DFT results

[rev-vdW-DF2] HgPbTe2 [#156], two-dimensional crystal, 2 ML: energy of cleavage = 0.3 J m⁻²
[r2SCAN+D3(BJ)-ATM] Sn4Se5S3 [#8], two-dimensional crystal, 1-layer-thick film: energy of cleavage = 0.2 J m⁻²
[MACE-MPA-0+D3(BJ) (machine-learned potential)] Sb4Se3Te3 [#6], two-dimensional crystal, 2 ML: energy of cleavage = 0.5 J m⁻²
[PBE+D3(BJ)] MoReS4 [Cm], sheet, 1 layer: energy of cleavage = 0.6 J m⁻²
[SevenNet-l3i5+D3(BJ) (machine-learned potential)] Sb2Se3 [#62], two-dimensional crystal, 1-layer-thick film: energy of cleavage = 0.5 J m⁻²
[PBE+D3(BJ)] TiSSe [#156], two-dimensional crystal, 1-layer-thick film: energy of cleavage = 0.5 J m⁻²
[PBE+D3(BJ)] WTeS [#12], two-dimensional crystal, 1-layer-thick film: energy of cleavage = 0.6 J m⁻²
[PBEsol+D3(BJ)] BeCl2 [#164], two-dimensional crystal, 1-layer-thick film: energy of cleavage = 0.3 J m⁻²